Crystal  Case  Theory  Remark  Co 2p3/2 binding energy (referenced to the Fermi level, calibrated to one measured line) [eV]
clean Co(0001)  surface Co atom (bonded to 9 Co, and to Br of the adsorbate; level with the adsorbate-free surface's top heavy atom; one of 6 alike) beside intact adsorbed HfBr4, coverage 1.19 per nm²  RPBE ΔSCF on r²SCAN+rVV10 geometries  its lab check passed, but had no case like this; its calibration, in a metal, may not carry over; about the mean of a spin-split line  778.09